{"formula": "calcite-type FeBO3", "xc": "DFT-PBEsol", "remark": "not the ground state", "spin polarisation near the Fermi level [%]": -22.57}
{"formula": "hexagonal HfZrTiN3", "sg": "P-6m2", "case": "(0001) plane strained biaxially by +0.5%", "xc": "DFT (LDA)", "density of states within about 0.4 eV of the Fermi level [states/eV per atom]": 0.297}
{"formula": "orthorhombic IrPtGe2", "sg": "Pmc21", "case": "(010) plane strained biaxially by -1.2%", "xc": "MACE-MPA-0 (machine-learned potential)", "energy relative to the unstrained cell [meV/atom]": 3.752, "mean in-plane stress, positive in tension [GPa]": -3.132}
{"formula": "Zn2SSe", "sg": "P3m1", "case": "+1.5% biaxial strain in the (0001) plane, other dimensions held", "xc": "DFT (LDA)", "lowest optical phonon at the zone centre (negative if imaginary) [cm⁻¹]": 63.60, "mean electronic relative permittivity": 6.690, "long-wavelength refractive index (mean over directions)": 2.587}
{"formula": "orthorhombic CuSn4", "sg": "Ccce", "xc": "MACE-MPA-0 (machine-learned potential)", "formation energy [eV per atom]": 0.03}
{"formula": "monoclinic Ti2PtPdSi4", "sg": "Pm", "case": "P = 7.5 GPa", "xc": "revTPSS", "density of states within about 0.2 eV of the Fermi level [states/eV per atom]": 0.395}
{"formula": "tetragonal BaAl2ZrO6", "sg": "P4/mmm", "xc": "rigid-ion Morse (force field)", "lowest optical phonon at the zone centre (negative if imaginary) [cm⁻¹]": -144.4}
{"formula": "trigonal Cu2CdHfO4", "sg": "P-3m1", "xc": "MACE-MPA-0 (machine-learned potential)", "volume [Å³ per atom]": 14.2}
{"formula": "orthorhombic Sc2YGaN4", "sg": "Pmmm", "xc": "PET-OMat-S (machine-learned potential)", "shear modulus (Hill average) [GPa]": 104.1, "Young's modulus (Hill average) [GPa]": 261.3, "Poisson's ratio (Hill average)": 0.255, "longitudinal speed of sound in a polycrystal [km/s]": 7.744, "transverse speed of sound in a polycrystal [km/s]": 4.441, "elastic Debye temperature [K]": 641.9}
{"formula": "orthorhombic AuHO", "sg": "Aem2", "case": "(100) plane strained biaxially by -1.6%", "xc": "PBE+D3", "computed smallest direct gap [eV]": 0.303}
{"formula": "orthorhombic HfTiSi4", "sg": "F222", "xc": "DFT-PBE", "volume [Å³ per atom]": 15.2}
{"formula": "SnReS2Te2", "sg": "P-6m2", "xc": "rev-vdW-DF2", "computed band gap [eV]": 0.00}
{"formula": "tetragonal ReMoO6", "sg": "P4212", "xc": "r2SCAN+rVV10", "formation energy [eV per atom]": -1.90}
{"formula": "orthorhombic Ag5CoSn2", "sg": "Pmm2", "xc": "MACE-MPA-0 (machine-learned potential)", "remark": "without LO-TO splitting", "highest zone-center phonon [cm⁻¹]": 156}
{"formula": "tetragonal CsRb3F2Br2", "sg": "I4/mmm", "xc": "rSCAN", "remark": "doubtful: it includes the strain energy of another functional's geometry", "formation energy [eV per atom]": -2.29}
{"formula": "rhombohedral Pt3NiAl4", "sg": "R3", "case": "(0001) plane strained biaxially by +1.2%", "xc": "DFT-PBEsol", "strain normal to the (0001) plane [%]": -1.067}